Simulation summary

| formula | case | method | remark | ¹⁷O quadrupolar coupling constant C_Q [MHz] |
|---|---|---|---|---|
| amorphous InGaZnO4 of low density (5.24 g/cm³) | O atom (bonded to 2 In and 1 Ga; to 1 In, 1 Ga and 1 Zn without the defect; 3.23 Å from the defect) at an O vacancy holding one H (charge +1; as H on metal; the missing O was bonded to 2 In and 2 Zn; nearest metals In at 2.2 Å, Zn at 2.3 Å, Zn at 3.2 Å, In at 3.3 Å and Ga at 3.5 Å) | HSE06 on r²SCAN geometries | such values missed their lab check; a learned potential made the glass; includes a lasting rearrangement of the glass | 4.70 |